DFT results

DFT (r2SCAN) gives a Ge-on-P substitution in In<sub>4</sub>AsP<sub>3</sub> [P-43m] (1 in 12) (remark: doubtful) a substitution energy of 1.55 eV.
PET-OMAD-S (machine-learned potential) gives a Cd-on-Al substitution in AlCu [R-3m] (1 in 16) a substitution energy of 0.69 eV.
DFT (r2SCAN) predicts that a Na-on-Hf substitution in HfMoCN [P3m1] (1 in 9) has a substitution energy of 2.60 eV.
DFT (PBE) gives Tl substituting for Hg in HgAl2S4 [I41/amd] (1 in 4) (remark: doubtful) a substitution energy of 0.65 eV.
MACE-MPA-0 (machine-learned potential) predicts that a S-on-N substitution (next to 3 Al and 1 Ga) in Ga<sub>3</sub>AlN<sub>2</sub>P<sub>2</sub> [P3m1] (1 in 8) has a substitution energy of -0.21 eV.
DFT (r2SCAN) gives Al substituting for Si in Mg2SnSiO6 [R3] (1 in 4) a substitution energy of 1.76 eV.
PET-OMAD-S (machine-learned potential) predicts that a Pb-on-Sb substitution in ullmannite-type PdSbS (1 in 8) has a substitution energy of 0.03 eV.
PBE+D3(BJ) gives an Al-on-Zn substitution in Mg<sub>3</sub>ZnO<sub>4</sub> [Pm-3m] (1 in 4) a substitution energy of -1.27 eV.
PET-OMAD-S (machine-learned potential) gives a P-on-S substitution in a sheet of TaS<sub>2</sub> (1 in 24) a substitution energy of 1.60 eV.
PET-MAD-S 1.6 (machine-learned potential) predicts that a Mo-on-Nb substitution in TaNb<sub>2</sub>C<sub>3</sub> [P-3m1] (1 in 8) has a substitution energy of 1.54 eV.
DFT (PBE) gives a Si-on-Al substitution in Ti<sub>4</sub>InAlC<sub>2</sub> [P-6m2] (1 in 4) (remark: doubtful: it includes the strain energy of another functional's geometry) a substitution energy of -0.34 eV.
MACE-MPA-0 (machine-learned potential) gives a Si-on-Ga substitution in Cu<sub>2</sub>InGaSe<sub>4</sub> [I-4] (1 in 4) a substitution energy of 1.27 eV.
MACE-MPA-0 (machine-learned potential) predicts that an Ag-on-Au substitution in cubic Laves phase NaAu<sub>2</sub> (1 in 16) has a substitution energy of 0.29 eV.
DFT-LDA gives N substituting for O in rutile-type ZrO2 [P42/mnm] (1 in 16) (remark: doubtful: it includes the strain energy of another functional's geometry) a substitution energy of 5.35 eV.
DFT (PBE) predicts that an Al-on-Mo substitution in WMoTe<sub>4</sub> [P-6m2] (1 in 4) (remark: doubtful: it includes the strain energy of another functional's geometry) has a substitution energy of 2.12 eV.
DFT-LDA gives an In-on-Ge substitution in SnGeO<sub>4</sub> [Cmmm] (1 in 4) (remark: doubtful: it includes the strain energy of another functional's geometry) a substitution energy of 1.90 eV.
DFT (r2SCAN) gives a Ta-on-Mo substitution (site 3 of 3) in W<sub>2</sub>Mo<sub>5</sub> [C2/m] (1 in 20) (remark: doubtful: it includes the strain energy of another functional's geometry) a substitution energy of -0.59 eV.
DFT (PBEsol) gives a Ta-on-Ti substitution (site 1 of 2) in TiSiC<sub>2</sub> [P3m1] (1 in 8) (remark: doubtful: it includes the strain energy of another functional's geometry) a substitution energy of 0.55 eV.
DFT (r2SCAN) predicts that a Mn-on-Co substitution in CoAl<sub>3</sub> [P4/mmm] (1 in 8) has a substitution energy of 0.69 eV.
PET-OMat-S (machine-learned potential) gives a P-on-Te substitution in Na<sub>2</sub>Te [Pnma] (1 in 8) a substitution energy of 2.53 eV.
DFT (PBEsol) predicts that a Zn-on-Au substitution in W<sub>2</sub>AuAl<sub>5</sub> [P4/mmm] (1 in 4) (remark: doubtful: it includes the strain energy of another functional's geometry) has a substitution energy of -0.89 eV.
DFT (r2SCAN) gives Sb substituting for Te in Cd4Se3Te [P4/mmm] (1 in 4) (remark: doubtful) a substitution energy of 1.26 eV.
DFT (r2SCAN) predicts that an Al-on-Si substitution (site 2 of 2) in Pd<sub>2</sub>Si [P31m] (1 in 9) (remark: doubtful) has a substitution energy of -0.09 eV.
DFT-LDA predicts that a Mg-on-Zn substitution in ZnAl<sub>2</sub>O<sub>4</sub> spinel (1 in 4) has a substitution energy of -2.61 eV.